formula; symmetry; case; functional; remark; aluminum-27 nuclear quadrupole coupling eQV_zz/h [MHz]; atomic spin population (Voronoi partitioning) [electrons]
alpha-Al₂O₃; R3̄c, No. 167; pair made of substitutional Ca on the Al site and substitutional N on the O site, charge +1, spin 1/2, about C1 symmetry, nucleus: Al with 6 O at 1.83 to 2.01 Å, 2.63 Å from the atom with the most spin; PBEsol on HSE06 geometries; this charge is never the stable one; 1.64; 0.006
2H-AlN; -; pair made of substitutional Si on the Al site and substitutional Ti on the Al site, charge 0, spin 1, about C1 symmetry, nucleus: Al with 4 N at 1.83 to 1.97 Å, 3.14 Å from the atom with the most spin; PBEsol on HSE06 geometries; -; 5.85; 0.009